PBEsol+SOC run on VPt3 intermetallic (Pm-3m), Mg substituting for Pt, 4.17% Mg (remark: doubtful: the k-mesh, or the interpolation on it, may be too coarse) finished: total magnetic moment per cell = 11.6 μB
DFT-PBEsol run on ordered Ga0.75Al0.25P0.25As0.75 (11-20) (P3m1), 5.9 Å film finished: E_surf = 0.71 J m⁻²
PBE0 run on potassium lead tin selenide (K2PbSn2Se4) (C2/m), Ge substituting for Sn, 1 in 12 finished: calculated largest energy gap near the Fermi level = 1.720 eV, calculated HOMO-LUMO energy gap ΔE_HL = 1.720 eV
DFT-PBEsol run on In8N3As5 (I-4m2), Te substituting for As (site 2 of 2), 1 in 10 finished: substitution energy E_sub = -0.19 eV
DFT-HSE06 run on In2GaBAs4 (Pm), N substituting for As (site 7 of 8), 1 in 16 finished: substitution energy E_sub = 1.54 eV
DFT-HSE06 run on ordered Mg0.4Cd0.4Zn0.2S (100) (Imm2), 4.0 Å film finished: calculated band gap = 3.59 eV
DFT-HSE06 run on Sr2Ir3AgSn4 (P-4m2), Cu substituting for Ag, 1 in 4 finished: N(E) within ~0.4 eV of E_F = 0.497 states/eV per atom
DFT-HSE06 run on Ba5Nb4O15 (P-3m1), Ga substituting for Nb (3-fold site), 1 in 4 (remark: doubtful: it includes the strain energy of another functional's geometry) finished: substitution energy E_sub = 8.28 eV
HSEsol run on zirconium titanium manganese sulfide (Zr2TiMnS6) (R3), Fe substituting for Mn, 1 in 4 (remark: doubtful) finished: total magnetic moment per cell = 17.23 μB, maximum local spin moment = 4.281 μB
DFT-r2SCAN run on scandium silver aluminum germanide (Sc3AgAl3Ge2) (P31m), neutral antisite Sc on the Al sublattice, 27-atom cell, from the pure elements finished: formation energy E_f = 0.30 eV
SevenNet-l3i5 (machine-learned potential) run on RuO2 (P42/mnm), N substituting for O, 1 in 16 finished: substitution energy E_sub = 2.77 eV
DFT-PBEsol run on indium orthotantalate (InTaO4) (C2/m), (001) face, 13.2 Å film finished: E_surf = 1.09 J m⁻²
DFT-HSE06 run on AlB2-type TiB2 (P6/mmm), Nb substituting for Ti, 4.17% Nb finished: N(E) within ~0.4 eV of E_F = 0.131 states/eV per atom
DFT-PBEsol run on MoNiAu2 intermetallic (P4mm), neutral antisite Ni on the Au sublattice (next to 8 Au and 4 Ni), 32-atom cell finished: N(E) within ~0.4 eV of E_F = 0.740 states/eV per atom
DFT-r2SCAN run on magnesium nickel carbide (Mg2Ni4C) (I41/amd), (001) face, 16.8 Å film finished: E_surf = 1.48 J m⁻²
DFT-HSE06 run on Pu2Pd2In (P4/mbm) (remark: not the ground state) finished: N(E) within ~0.2 eV of E_F = 0.498 states/eV per atom, spin polarization ratio near the Fermi energy = -1.18 %, maximum local spin moment = 4.798 μB
HSE03 run on magnesium molybdate (MgMoO4) (P4/nbm) finished: average electron effective mass = 1.22 m₀
PBEsol+D3 run on tin germanide (SnGe2) (I41/amd) finished: N(E) within ~0.2 eV of E_F = 0.082 states/eV per atom
DFT-PBEsol run on TlCoBiCl6 (P312) finished: lowest optical phonon frequency at Γ (imaginary shown as negative) = 20.83 1/cm
DFT-r2SCAN run on Mg2ScCu intermetallic (I4/mmm) finished: formation energy from the elements = -0.14 eV atom⁻¹
DFT-HSE06 run on magnesium cadmium zinc oxide (MgCd3Zn2O6) (Cm), neutral antisite Cd on the Zn sublattice (site 1 of 2), 24-atom cell finished: calculated largest energy gap near the Fermi level = 1.748 eV, calculated HOMO-LUMO energy gap ΔE_HL = 1.748 eV
DFT-HSE06 run on Zr3US4Se4 (Pm) (remark: doubtful: it includes the strain energy of another functional's geometry) finished: formation energy from the elements = -1.60 eV atom⁻¹
PET-OMAD-S (machine-learned potential) run on Hf2Ti3Ge4 (P21/c) finished: lowest optical phonon frequency at Γ (imaginary shown as negative) = 91.15 1/cm
HISS run on Ti6CSb2 (101) (Fm-3m), 9.6 Å film (remark: doubtful: it includes the strain energy of another functional's geometry) finished: E_surf = 1.50 J m⁻²